- α-GeTe [R3m], interstitial Li, in the growth that favours it most, with chemical potentials relative to the elements of -1.77 eV for Li: r2SCAN+rVV10 with HSE06 band edges (remark: a lower state may be missing; not checked against measurements) charge-state +1 formation energy (E$_F$ at the VB maximum) 0.95 eV, charge-state -1 formation energy (E$_F$ at the VB maximum) 2.51 eV, defect formation energy at mid-gap 1.31 eV
- sinoite (disilicon dinitride oxide), Li at the Si position, growth conditions chosen to minimise the dopant's formation energy, chemical potentials of -1.67 eV (Li) and -1.6 eV (Si) referenced to the elements: r2SCAN with HSE06 band edges + a polaron self-interaction correction (remark: not checked against measurements) charge-state -2 formation energy (E$_F$ at the VB maximum) 12.20 eV, defect formation energy at mid-gap 5.58 eV
- HfZrO$_4$ (HZO) [Cmmm], In at the Zr position, growth conditions chosen to minimise the dopant's formation energy, chemical potentials of -2.98 eV (In) and -9.04 eV (Zr) referenced to the elements: r2SCAN with HSE06 band edges + a polaron self-interaction correction (remark: the host itself is unstable; the chemical potentials are unsure; not checked against measurements) charge-state 0 formation energy (E$_F$ at the VB maximum) 1.83 eV
- hexagonal cadmium selenide, As at the Cd position, growth conditions chosen to minimise the dopant's formation energy, chemical potentials of 0 eV (As) and -1.22 eV (Cd) referenced to the elements: r2SCAN+rVV10 with HSE06 band edges (remark: not checked against measurements) charge-state +2 formation energy (E$_F$ at the VB maximum) 0.17 eV, charge-state +1 formation energy (E$_F$ at the VB maximum) 0.17 eV, charge-state -1 formation energy (E$_F$ at the VB maximum) 3.83 eV, defect formation energy at mid-gap 0.97 eV
- alpha-quartz SiO2 [P3221], vanadium (V, which isn't a vacancy) on Si's site, in the growth that favours it most, with chemical potentials relative to the elements of -4.04 eV for V and -5.2 eV for Si: r2SCAN with HSE06 band edges (remark: not checked against measurements) charge-state +1 formation energy (E$_F$ at the VB maximum) -2.34 eV, charge-state 0 formation energy (E$_F$ at the VB maximum) 1.00 eV, charge-state -1 formation energy (E$_F$ at the VB maximum) 6.18 eV, defect formation energy at mid-gap 1.00 eV
- α-stannous oxide, interstitial C atom, optimal growth conditions for doping, C at 0 eV on a chemical-potential scale where the pure element is 0: r2SCAN+rVV10 with HSE06 band edges (remark: an unsure finite-size correction; a lower state may be missing; not checked against measurements) charge-state -2 formation energy (E$_F$ at the VB maximum) 4.82 eV
- monoclinic zirconium oxide [P2$_1$/c], S at the O position, at the 4e position with 3 Zr and 1 O nearest neighbours, average bond length 2.21 Å, with elemental reservoirs: HSE06 (remark: an unsure finite-size correction; not checked against measurements) charge-state +6 formation energy (E$_F$ at the VB maximum) -5.64 eV
- B-tantalum(V) oxide, interstitial Cr atom, optimal growth conditions for doping, Cr at 0 eV on a chemical-potential scale where the pure element is 0: r2SCAN with HSE06 band edges (remark: a lower state may be missing; an unsure finite-size correction; not checked against measurements) charge-state +6 formation energy (E$_F$ at the VB maximum) -13.93 eV, charge-state +5 formation energy (E$_F$ at the VB maximum) -13.31 eV, charge-state +4 formation energy (E$_F$ at the VB maximum) -12.25 eV
- B-niobia, Ge at the Nb position, growth conditions chosen to minimise the dopant's formation energy, chemical potentials of -3.25 eV (Ge) and -7.36 eV (Nb) referenced to the elements: r2SCAN with HSE06 band edges (remark: not checked against measurements) charge-state +1 formation energy (E$_F$ at the VB maximum) 1.75 eV, charge-state 0 formation energy (E$_F$ at the VB maximum) 2.38 eV, charge-state -1 formation energy (E$_F$ at the VB maximum) 3.53 eV, defect formation energy at mid-gap 1.50 eV
- tungstenite (tungsten disulphide) [P6$_3$/mmc], Br at the S position, growth conditions chosen to minimise the dopant's formation energy, chemical potentials of -1.08 eV (Br) and -1.37 eV (S) referenced to the elements: r2SCAN+rVV10 with HSE06 band edges (remark: not converged with the cell's size; not checked against measurements) charge-state -1 formation energy (E$_F$ at the VB maximum) 3.62 eV
- WO3 [P21/c], Sb on W's site, in the growth that favours it most, with chemical potentials relative to the elements of -2.29 eV for Sb and -5.96 eV for W: r2SCAN with HSE06 band edges (remark: not checked against measurements) charge-state +2 formation energy (E$_F$ at the VB maximum) 0.64 eV, charge-state 0 formation energy (E$_F$ at the VB maximum) 2.12 eV, charge-state -1 formation energy (E$_F$ at the VB maximum) 3.08 eV, defect formation energy at mid-gap 1.53 eV
- tetragonal barium titanium oxide, Hf at the Ba position, growth conditions chosen to minimise the dopant's formation energy, chemical potentials of -2.57 eV (Hf) and -2.29 eV (Ba) referenced to the elements: r2SCAN with HSE06 band edges + a hydrogenic model with r2SCAN's band mass (remark: the perfect host is probably unstable at 0 K; not checked against measurements) charge-state +1 formation energy (E$_F$ at the VB maximum) -1.30 eV, charge-state 0 formation energy (E$_F$ at the VB maximum) 2.00 eV
- 2H-tungsten diselenide, Mg at the W position, growth conditions chosen to minimise the dopant's formation energy, chemical potentials of -2.88 eV (Mg) and -1.7 eV (W) referenced to the elements: r2SCAN+rVV10 with HSE06 band edges (remark: an unsure finite-size correction; not checked against measurements) charge-state -4 formation energy (E$_F$ at the VB maximum) 8.46 eV
- rhombohedral antimony tritelluride [R-3m], interstitial F atom, optimal growth conditions for doping, F at -3.24 eV on a chemical-potential scale where the pure element is 0: r2SCAN+rVV10 with HSE06 band edges + a hydrogenic model with r2SCAN's band mass (remark: an unsure finite-size correction; a lower state may be missing; not checked against measurements) charge-state 0 formation energy (E$_F$ at the VB maximum) 0.94 eV
- 1T-hafnium disulphide [P-3m1], interstitial Li atom, optimal growth conditions for doping, Li at -1.66 eV on a chemical-potential scale where the pure element is 0: r2SCAN+rVV10 with HSE06 band edges (remark: a lower state may be missing; not checked against measurements) charge-state +1 formation energy (E$_F$ at the VB maximum) -1.65 eV, defect formation energy at mid-gap -0.72 eV
- wurtzite zinc(II) oxide [P6$_3$mc], Si at the Zn position, growth conditions chosen to minimise the dopant's formation energy, chemical potentials of -2.73 eV (Si) and 0 eV (Zn) referenced to the elements: r2SCAN with HSE06 band edges + a hydrogenic model with r2SCAN's band mass (remark: not checked against measurements) charge-state +1 formation energy (E$_F$ at the VB maximum) -1.75 eV, charge-state 0 formation energy (E$_F$ at the VB maximum) 0.76 eV
- Mg3CdTe4 [P-43m], Mn on Cd's site, an ordered alloy, in the growth that favours it most, with chemical potentials relative to the elements of -0.23 eV for Mn and 0 eV for Cd: r2SCAN+rVV10 with HSE06 band edges (remark: not checked against measurements) charge-state 0 formation energy (E$_F$ at the VB maximum) 0.11 eV, defect formation energy at mid-gap 0.11 eV
- cubic boron arsenide, interstitial N atom, optimal growth conditions for doping, N at -2.5 eV on a chemical-potential scale where the pure element is 0: r2SCAN with HSE06 band edges (remark: a lower state may be missing; not checked against measurements) charge-state +1 formation energy (E$_F$ at the VB maximum) 5.46 eV, charge-state 0 formation energy (E$_F$ at the VB maximum) 6.11 eV, charge-state -1 formation energy (E$_F$ at the VB maximum) 7.10 eV, defect formation energy at mid-gap 6.11 eV
- hexagonal molybdenum ditelluride, Si at the Te position, growth conditions chosen to minimise the dopant's formation energy, chemical potentials of -0.59 eV (Si) and -0.3 eV (Te) referenced to the elements: r2SCAN+rVV10 with HSE06 band edges (remark: a lower state may be missing; not checked against measurements) charge-state -1 formation energy (E$_F$ at the VB maximum) 2.92 eV
- YAG (Y3Al5O12) [Ia-3d], La on Y's site, in the growth that favours it most, with chemical potentials relative to the elements of -8.14 eV for La and -8.43 eV for Y: r2SCAN with HSE06 band edges (remark: not checked against measurements) charge-state 0 formation energy (E$_F$ at the VB maximum) 0.67 eV, defect formation energy at mid-gap 0.67 eV
- GeSi3 [P-4m2], Co on Si's site, an ordered alloy, on the 1c site with 4 Si neighbours at a mean 2.36 Å, in the growth that favours it most, with chemical potentials relative to the elements of -1.23 eV for Co and 0 eV for Si: r2SCAN with HSE06 band edges (remark: not checked against measurements) charge-state +1 formation energy (E$_F$ at the VB maximum) 2.83 eV, charge-state 0 formation energy (E$_F$ at the VB maximum) 3.12 eV, charge-state -1 formation energy (E$_F$ at the VB maximum) 3.76 eV, charge-state -2 formation energy (E$_F$ at the VB maximum) 4.75 eV, defect formation energy at mid-gap 3.12 eV
- wurtzite gallium(III) nitride, interstitial Li atom, optimal growth conditions for doping, Li at -0.54 eV on a chemical-potential scale where the pure element is 0: r2SCAN with HSE06 band edges (remark: a lower state may be missing; not checked against measurements) charge-state +1 formation energy (E$_F$ at the VB maximum) -0.82 eV, defect formation energy at mid-gap 0.79 eV
- zincblende aluminium phosphide [F-43m], Sn at the P position, growth conditions chosen to minimise the dopant's formation energy, chemical potentials of 0 eV (Sn) and -1.49 eV (P) referenced to the elements: r2SCAN with HSE06 band edges (remark: not checked against measurements) charge-state +2 formation energy (E$_F$ at the VB maximum) 1.15 eV, charge-state +1 formation energy (E$_F$ at the VB maximum) 1.28 eV, charge-state 0 formation energy (E$_F$ at the VB maximum) 2.06 eV, charge-state -1 formation energy (E$_F$ at the VB maximum) 3.38 eV, defect formation energy at mid-gap 2.06 eV
- 4H-silicon carbide, interstitial P atom, optimal growth conditions for doping, P at 0 eV on a chemical-potential scale where the pure element is 0: r2SCAN with HSE06 band edges (remark: a lower state may be missing; an unsure finite-size correction; not checked against measurements) charge-state +3 formation energy (E$_F$ at the VB maximum) 4.90 eV